First-principles data

DFT (r2SCAN) gives TiNb2Mn3 [P4/mmm] (-1% uniaxial strain along [100]) a lattice constant c of 9.077 Å, a density of 8.008 g/cm³, a mean distance to the nearest neighbour of 2.609 Å, a shortest distance from Mn to its first shell of neighbours of 2.602 Å, a longest distance from Mn to its first shell of neighbours of 2.635 Å and a mean transverse strain of 0.211 %.